Calculations on Ba3Mn2ScO9 (space group P-3m1) with r2SCAN+U yield a V_zz(Mn) of -0.16 ×10²¹ V/m², a Mn-site field-gradient asymmetry parameter of 0.00, a Mn NQCC (absolute value) of 1.28 MHz, a highest zero-field quadrupole resonance frequency of the Mn nuclei of 0.384 MHz, a V_zz(Sc) of -0.19 ×10²¹ V/m² and a Sc-site field-gradient asymmetry parameter of 0.00.

Calculations on RhCu₂Zn₃ (space group Cmmm, no. 65) with r2SCAN yield an average volume per atom of 12.8 A^3/atom.

Calculations on PdTiO4 (space group I41md) with r2SCAN yield a distance to the convex hull of 27 meV per atom, a cohesion energy of 5.22 eV/atom and a volumetric mass density of 5.72 g/cm³.

With r2SCAN+rVV10, we obtain for La₃PS₂ (space group Immm, no. 71) an electron occupation of the 5d subshell per lanthanum atom of 2.0, an electron occupation of the 4f subshell per lanthanum atom of 0.2, a mean energy of the filled lanthanum 4f states measured from the Fermi level of -2.50 eV, an electron occupation of the 3p subshell per phosphorus atom of 3.7, a mean energy of the filled phosphorus 3p states measured from the Fermi level of -2.73 eV and an electron occupation of the 3p subshell per sulfur atom of 4.5.

With r2SCAN+rVV10, we obtain for Cu₂Nb₃S₆ (space group P3m1, no. 156) a formation energy of -1.01 eV/atom.

With r2SCAN+rVV10, we obtain for Sn6Te5S (space group C2/m) a V_zz(S) of 0.47 ×10²¹ V/m², a S-site field-gradient asymmetry parameter of 0.03, a S NQCC (absolute value) of 0.782 MHz and a highest zero-field quadrupole resonance frequency of the S nuclei of 0.391 MHz.

With r2SCAN, we obtain for LaCoAl6 (space group P4/mmm) a La 5d contribution to N(E_F) in states per eV per La atom of 0.42, a La 4f contribution to N(E_F) in states per eV per La atom of 0.10, a Co 3d contribution to N(E_F) in states per eV per Co atom of 0.74 and an Al 3p contribution to N(E_F) in states per eV per Al atom of 0.27.

Calculations on Sr₃LaSb₃ (space group Cc, no. 9) with r2SCAN+rVV10 yield a bulk-to-shear modulus ratio of 1.57, a longitudinal speed of sound of 3.79 km s⁻¹, a transverse wave speed c_T of 2.23 km s⁻¹, a mean sound velocity v_m of 2.47 km s⁻¹, a Debye temperature of 226 K and a glass limit of κ_lat of 0.43 W/m·K.

With r2SCAN, we obtain for La₄IrGa₃ (space group Pmm2, no. 25) a N(E_F) of 0.93 per eV per atom.

With r2SCAN, we obtain for Y3Mg3PtAu2 (space group P-62m) an interband contribution to ε_2 at 3 eV of 6.7 and an interband contribution to ε_2 at 5 eV of 5.9.

Calculations on Ca₄HfNb₃N₈ (space group R-3m, no. 166) with r2SCAN yield a λ at the reflectance dip of 700 nm and a R at the reflectance dip of 10 %.

With r2SCAN, we obtain for CaYIn4O8 (space group R3m) an average Bader charge of Ca of 1.59 e, an average Bader charge of Y of 2.23 e, an average Bader charge of In of 1.78 e and an average Bader charge of O of -1.37 e.